DFT results

Task: estimate the BEEF-vdW result for CuAu-type PdCd.
Answer: density 10.10 g/cm3 and density of states at the Fermi level 0.29 per eV per atom

Task: estimate the r2SCAN result for BaMnSi [P4/nmm].
Answer: volume per atom 26.2 Å³ per atom

Task: estimate the r2SCAN result for CaZrAsN [R-3m].
Answer: total magnetic moment per atom 0.00 Bohr magnetons per atom

Task: estimate the r2SCAN+rVV10 result for KPt2AlO6 [C2/m].
Answer: incompressibility 68 GPa

Task: estimate the G0W0 with the Bethe-Salpeter equation (from r2SCAN) result for CsK2Ho(PO4)2 [P-3m1] (remark: 4f levels left out).
Answer: lowest zero-momentum exciton energy E_X (G0W0/BSE) 7.56 eV and calculated exciton binding energy included in the optical gap 0.82 eV

Q: What does r2SCAN+rVV10 give for K2CuBe3P3 [P63mc]?
A: The rigidity modulus is 39 GPa and the Young's modulus E is 97 GPa.

Task: estimate the r2SCAN+rVV10 result for K2MnTe2 [Ibam].
Answer: density 3.64 g/cm3, energy above the convex hull of competing phases -37 meV/atom and atomization energy per atom 3.14 eV per atom

Task: estimate the GW (G0W0 from r2SCAN) result for K2Ni3S4 [Fddd] (start: r²SCAN).
Answer: calculated VBM–CBM gap 1.52 eV